DFT results

We ran HSE06-D3(BJ)//r2SCAN+rVV10 on the reaction Y* + 3 F* + 2 SiI4(g) → Y vacancy + YFI2(g) + 2 SiFI3(g) at a top Y atom (originally bonded to 3 O and 3 F) on F-covered bixbyite Y₂O₃(111) with 3.1 F atoms per nm² (in-plane supercell area: 1.94 nm2) (remark: r2SCAN+rVV10 missed its lab check on which materials etch) and found that its overall reaction energy per atom removed is 7.72 eV.